Calculated properties

When a nearest-neighbor Cl_O–Y_Al pair in corundum (alumina) (charge +2, spin 1/2, about C1 symmetry) is calculated with DD-PBE0 on HSE06 geometries, the net spin on all the Al atoms is -0.02 electrons, the net spin on all the Cl atoms is 0.00 electrons, the net spin on all the O atoms is 1.01 electrons and the net spin on all the Y atoms is 0.01 electrons.